Simulation summary

Q: What does transition-state theory on rev-vdW-DF2//r2SCAN+rVV10 give for HfCl4 adsorbed on a full inhibitor layer of butanethiol (bound by BuSH → C4H9S* + ½ H2; 6.1 per nm²), less one molecule per cell, on bare (111) face of copper (1.48 nm² cell) (remark: not checked against measurements; with estimated vibrations)?
A: The log10 of the rate constant for non-dissociative desorption in s⁻¹ at 150 °C is 12.4.

Task: estimate the HSE06-D3(BJ)//r2SCAN+rVV10 result for the reaction O-GaMe2* + H2O → O-GaMe(OH)* + CH4 (co-reactant's ligand exchange; following O-H* + GaMe3 → O-GaMe2* + CH4; the grafted Ga is bonded to two O of the surface) on amorphous InGaZnO₄ with 6.9×10¹⁴ OH/cm² (1.16 nm² cell) (remark: r2SCAN+rVV10 missed its lab check on barriers; a lower path may exist; one patch of a glass that a learned potential made; other bonds change too; the barrier may be largely the molecule's release from another site).
Answer: forward reaction barrier from the adsorbed state 1.48 eV, ETS relative to separated reactants 0.57 eV and activation energy of the reverse reaction starting from the adsorbed products 1.53 eV

Q: What does a collision-limit estimate on ωB97M(2)//PBE0-D3(BJ) give for the gas-phase reaction NbF → Nb + F (remark: not checked against measurements; spin-orbit coupling is treated only roughly)?
A: The upper-limit estimate of log10(k∞ / s⁻¹) at T = 200 °C is -47.7, the upper-limit estimate of log10(k∞ / s⁻¹) at T = 300 °C is -36.8 and the upper-limit estimate of log10(k∞ / s⁻¹) at T = 400 °C is -29.0.

Task: estimate the r2SCAN on r2SCAN+rVV10 geometries result for a C atom (bonded to 3 H and C; one of 3 alike) of intact adsorbed AlEt3 on clean (110)-oriented NiAl surface (coverage 1.08 per nm²) (remark: the hole is probably overscreened in this small cell; a charge-transfer final state, so the main line may lie higher).
Answer: Bader charge on C in the core-hole state, including the charge of the hole -1.05 e and gain in QTAIM electron population of the adsorbate due to the core hole (exaggerates the charge transfer) 0.51

Q: What does RPBE on r2SCAN geometries give for a tungsten dopant on a tantalum site in tantalum disilicide (P6₂22) (rich limits set by the pure elements or spontaneous vacancies, ignoring other compounds) (remark: not checked against measurements)?
A: The heat of solution of bulk tungsten at the Ta-rich limit is 0.67 eV and the heat of solution of bulk tungsten at the Si-rich limit is -0.66 eV.

Task: estimate the PBE0-D3(BJ) result for the gas-phase reaction InH2(OMe) → InH3 + HCHO.
Answer: magnitude of the imaginary vibrational frequency at the first-order saddle point 418 cm⁻¹, d(C-H) of the breaking bond in the transition state 1.870 Å, d(In-O) of the breaking bond in the transition state 2.340 Å and dTS(In-H), forming bond 1.829 Å

Q: What does PBEsol give for S occupying Sc sites at the coincidence-lattice interface of Al₃Sc(111) against Ti-terminated TiN(111) (one solute atom per 0.87 nm², matched at 1:4 surface cells, rotated by 0°, TiN strained by -3.4% and -3.4%) (remark: the same calculation in r2SCAN missed its lab check; an idealized interface, with no sites tried inside the TiN; the conductor would break within itself first)?
A: The ΔW_sep per solute atom (Rice-Wang), solute on the TiN fracture surface, negative for embrittlement is -1.07 eV.

Q: What does r2SCAN+rVV10 give for a loss peak (mostly the bend of NH bonded to two Si) in the infrared difference spectrum (after less before, reacting groups only, field normal to the surface, 20 cm-1 line width) of the step N-H* + Hf(NEtMe)4 → N-Hf(NEtMe)3* + HNEtMe on (0001) surface of β-Si₃N₄ bearing 6.0 NH₂ and 6.0 NH per square nanometer (1.5 nm² cell) (remark: not checked against measurements; the product may have lower forms)?
A: The IR intensity loss per cell (equivalent single line of the same peak height) is 12 km/mol.

Q: What does a collision-limit estimate on CCSD(T)//PBE0-D3(BJ) give for the gas-phase reaction [GaEt]2 → 2 GaEt (remark: not checked against measurements; at the collision or kT/h limit)?
A: The upper-limit estimate of log10(k∞ / s⁻¹) at T = 200 °C is 13.0, the upper-limit estimate of log10(k∞ / s⁻¹) at T = 300 °C is 13.1 and the upper-limit estimate of log10(k∞ / s⁻¹) at T = 400 °C is 13.1.

Task: estimate the HISS result for Al_Ga accompanied by added H near the interface of an a-SiO₂ layer on a-InGaZnO₄ (model #2) (2.3 Å into the amorphous InGaZnO4 from interface 1) (remark: one site in one model; shallow levels aren't counted).
Answer: stable charge state q for any EF in the a-InGaZnO₄ gap 1 e

Q: What does rev-vdW-DF2//r2SCAN+rVV10 give for the reaction Hf(CH3)2* + F* + CH4(g) → Hf(CH3)3* + HF(g) at a top Hf atom (originally bonded to 6 F) on amorphous HfF₄ (1.39 nm² cell) (remark: not checked against measurements; one site of one small amorphous model)?
A: The ΔE of ligand uptake is 2.81 eV.

Q: What does harmonic transition-state theory on optB88-vdW//rev-vdW-DF2 give for Sc(CH₃CH(CH₂)CH₃)I2* → ScI₂* + CH₃CH(CH₂)CH₃* on the Al/Sc-terminated Al₃Sc(111) surface (remark: the same calculation in rev-vdW-DF2 missed its lab check on barriers; the saddle is mainly another motion than the bond's breaking)?
A: The lg(k_fwd/s⁻¹) at 200 °C is 5.3, the lg(k_fwd/s⁻¹) at 300 °C is 6.6, the lg(k_fwd/s⁻¹) at 400 °C is 7.4 and the common logarithm of the rate constant of the back reaction in s⁻¹ per site, at 300 °C and unit coverages is 9.5.

Task: estimate the PBE0-D3(BJ)//ωB97X-D3(BJ) result for the gas-phase dissociative ionization e⁻ + ZrCl3(Me-amd) → ZrCl3⁺ + Me-amd + 2 e⁻ (Me-amd: N,N'-dimethylacetamidinato) (remark: not checked against measurements).
Answer: thermochemical threshold Eth(0 K) 12.45 eV

Task: estimate the PBE0-D3(BJ)//ωB97X-D3(BJ) result for the O⁻ + Se(OH)⁺ ion-pair channel of gas-phase SeO(OH) under electron impact (remark: not checked against measurements).
Answer: thermochemical threshold Eth(0 K) 11.84 eV

Q: What does r2SCAN+rVV10 give for the etch step *HfF4 + *O + HF(g) + H2O(g) → *HfF4-F + *O-H + H2O(g) (HF splitting its H-F bond over HfF4 and O, with H2O as the proton's relay) on amorphous HfO₂ with 6.7×10¹⁴ F atoms/cm² (at a site where one Hf atom starts bonded to O at 1.96, O at 2.03, O at 2.03, F at 2.16, F at 2.18, F at 2.25, F at 2.43 Å, 1.19 nm² cell) (remark: one patch of a glass that a learned potential made; one site of one small amorphous model; the surface is metastable, as it has a lower form)?
A: The ZPE correction to the coadsorption energy of the two reactant molecules before reaction is 0.17 eV.

Task: estimate the HISS result for iridium in an interstitial position in 4H-silicon carbide (net spin 1 μB at charge +2 and 0 μB at charge +1, in a metastable form at charge +2) (remark: one charge is never the lowest (negative U); such values missed their lab check).
Answer: photon energy of vertical emission on electron capture at charge +2, if radiative 2.63 eV, vertical absorption energy for exciting an electron from the defect at charge +1 to the conduction band 3.61 eV, vertical emission energy for radiative capture of a hole by the defect in charge state +1 0.07 eV and vertical optical transition energy for hole ionization at q = +2 1.06 eV